DFT results

With r²SCAN+rVV10, we obtain for Pt2 Ru1 Si4 W2 (P3m1) a volume of 16.3 A^3/atom.
Calculations on Th4N2Bi2SO (C222) with DFT-PBEsol yield a volume of 22.7 A^3/atom.
With DD-RSH-CAM, we obtain for Ag3 Bi1 K1 Rb2 Sb1 (R3m) a theoretical band-gap energy of 1.80 eV.
With EAM (force field), we obtain for Cu7Au (P-6m2) a C44 of 19.53 GPa, a ν (Hill average) of 0.390, a longitudinal sound velocity v_l (polycrystalline) of 3.829 km s⁻¹, a transverse sound velocity v_t of the polycrystalline aggregate of 1.624 km s⁻¹ and an elastic-constant Debye temperature T_D of 234.9 K.
With DFT-HSE06, we obtain for Ca1 O6 Pd1 Se2 (C2/c) a ⟨d⟩ from the Ca site to its 8 NNs of 2.541 angstrom.
With DFT-PBEsol, we obtain for Rb2 Se1 Te1 Tl2 (C2/c) (with the lattice vectors of Cs2Rb2TeSe) an average nearest-neighbour interatomic distance of 3.549 angstrom and a ⟨d⟩ from the Tl site to its 10 NNs of 3.923 angstrom.
With DFT-PBEsol, we obtain for Hf3Rh (Cmcm) an elastic-constant Debye temperature T_D of 198.0 K.
With rev-vdW-DF2, we obtain for Hf2 S5 Te3 Zr2 (Pm) a volume of 25.6 A^3/atom.
With SevenNet-0 (machine-learned potential), we obtain for Cu1 F6 Tc1 (R-3) (-0.75% (0001) biaxial strain) a strain energy of 0.090 meV/atom and an average in-plane normal stress (+ tensile, − compressive) of -0.133 GPa.
With DFT-r2SCAN, we obtain for Ga4 Hg3 Sr2 Zn1 (P-4m2) a mean density of states in a window of roughly ±0.2 eV centred on E_F of 0.332 states/eV per atom.
Calculations on Ga1 Mn1 Ru2 (R-3m) with MS-PBEl yield a mean density of states in a window of roughly ±0.4 eV centred on E_F of 0.446 states/eV per atom and a maximum atom-resolved spin moment of 2.677 μ_B.
Calculations on In2SeS (P21/m) with r²SCAN+D3(BJ) yield a volume of 28.2 A^3/atom.